Calculated properties

compound & space group & functional & principal refractive index at 589 nm (axis inclined 23° to c) & RI at 589 nm (vibration direction 45° from b) & index of refraction at 589 nm along a principal axis tilted 51° from a \\
\hline
C$_{14}$H$_9$CuN$_6$S & P$\bar{1}$ & r2SCAN+rVV10 shifted to the HSE06 gap & 1.74 & 2.14 & 2.46 \\